First-principles data

Crystal; Symmetry; Case; Method; Remark; Result
ZrHfO4; Pc; substitutional strontium on the hafnium site complexed with substitutional tantalum on the hafnium site (Sr_Hf–Ta_Hf), polar orthorhombic phase, Hf and Zr in alternate (001) planes, charge -2, spin 1/2, about C1 symmetry, nucleus: Hf with 7 O at 2.03 to 2.26 Å, 3.75 Å from the atom with the most spin; r2SCAN on HSE06 geometries; "hardly checked against measurements for such a metal; the isotropic part lacks core polarization"; "isotropic ¹⁷⁷Hf hyperfine coupling a 1.96 MHz; axial ¹⁷⁷Hf hyperfine coupling b (A∥ = a + 2b) 0.40 MHz"
(101) surface of α-cristobalite SiO2 with 4.9 Q³ silanols per nm²; -; "reaction O-B(OMe)2* + H2O → O-B(OH)(OMe)* + MeOH (co-reactant's ligand exchange; following O-H* + B(OMe)3 → O-B(OMe)2* + MeOH; the grafted B is bonded to one O of the surface), calculated in a cell of 1.63 square nanometers"; HSE06-D3(BJ)//r2SCAN+rVV10; -; lowest unoccupied level of the slab (after the step, with any gaseous product gone, relative to vacuum) -1.47 eV
hafnon (HfSiO4); -; substitutional fluorine on the oxygen site (F_O), total magnetization (μB): 0 for q = +1, 1 for q = 0; DD-r2SCAN; "one charge is never the lowest (negative U); such values missed their lab check"; "vertical emission energy if radiative (electron capture at charge +1) 0.32 eV; vertical photoionization energy (electron release from charge 0) 4.98 eV; vertical emission energy if radiative (hole capture at charge 0) 3.60 eV; vertical photoionization energy (hole release from charge +1) 8.27 eV"
the reaction CH2C(C)OH* → CHC(C)OH* + H* on Ir(100); -; -; RPBE//rev-vdW-DF2; not checked against measurements; reaction energy (each species adsorbed separately) -0.20 eV